Calculated properties

interstitial H in loosely packed, low-density amorphous InGaZnO4 (4.75 g/cm³), Δμ = 0 relative to ½H2, EF = CBM, sample 6 with 168 atoms by HISS (remark: a learned potential made the glass; not checked against measurements) → formation energy at the most stable site (charge +1) -0.76 eV, formation energy at the most stable site (charge -1, counting only the hydride at -1) -0.19 eV